Computed values

Within DD-RSH-CAM, with the vacuum from r2SCAN+rVV10, a Rb3Cu3As2(0001) slab (No. 166) is found to have a DD-RSH-CAM ionization potential of 2.71 eV and an EA (DD-RSH-CAM) of 0.13 eV. Within HSE, Ga2SnO4Cl2 (C2/m) is found to have a calculated minimum direct energy gap of 4.59 eV. Na6Li14Si5O20 (P1) was studied in r²SCAN, where its mass density equals 2.48 g cm⁻³, its decomposition energy ΔE_d (compound minus competing phases) equals 47 meV/atom and its cohesive energy per atom equals 4.86 eV per atom. Within r²SCAN, Hf3Te2 (No. 139) is found to have a calculated band gap E_g of 0.00 eV. Within GGA-PBE, Y2PdCu (Fm-3m) is found to have an average volume per atom of 21.5 Å³ per atom. Rb4PtBi2 (No. 71) was studied in r2SCAN+rVV10, where its mass density equals 4.91 g cm⁻³ and its cohesive energy per atom equals 2.34 eV per atom. ZnO, doped with 10^15.3 cm⁻³ Li and 10^17.8 cm⁻³ F, grown at 1000 °C with anion share 1 and 10^0 bar of hydrogen, annealed at 950 °C was studied in VASP (PBEsol with hybrid band edges) (remark: hydrogen from H2 or its compound with the anion, whichever gives it the lower chemical potential), where its electron chemical potential at 300 K equals 2.95 eV, its log10 of the solubility limit in cm⁻³ equals 20.61 and its supersaturation of the dopant equals 0.0767 eV. Within our DFT code (PBEsol), SiC: 4H-SiC with 2 Al, 1 C and 1 N added, and 2 Si removed, in charge state −2, structure b8331a is found to have an energy change from the start of -4.46 eV. a ThPt2Ge2(103) slab (No. 139) was studied in r2SCAN+rVV10, where its vacuum work function equals 4.17 eV. Cr³⁺:Cs2LiInF6 (p = 3 GPa) was studied in our DFT code and PySCF (periodic CASCI), where its ⁴A_2g → ²E_g excitation energy equals 1.930 eV, its ⁴T_2 absorption energy equals 1.875 eV and its luminescence photon energy ħω_em equals 1.342 eV. Within r2SCAN+rVV10, the (001) surface of Ruddlesden-Popper Ba2PbO4 (I4/mmm) is found to have a valence band maximum below the vacuum level of 4.09 eV. Within HSE, CaYOF3 (No. 129) is found to have a calculated minimum direct energy gap of 6.67 eV. Within rev-vdW-DF2, Pt3Bi4Te2 (No. 157) is found to have an average volume per atom of 26.7 Å³ per atom. Within r2SCAN+rVV10, LiSb3O8 (No. 65) is found to have a net spin moment of 0.00 μ_B/atom. BaNiSn3 (No. 107) (compare: mixture) was studied in GGA-PBEsol, where its volume calculated with the PBEsol functional equals 24.80 Å³ per atom and its PBEsol formation energy equals -0.534 eV per atom. Within GGA-PBE, ZrHg3 (No. 221) is found to have a mass density of 13.09 g cm⁻³, a cohesive energy per atom of 1.76 eV per atom and a Fermi-level density of states of 0.88 per eV per atom.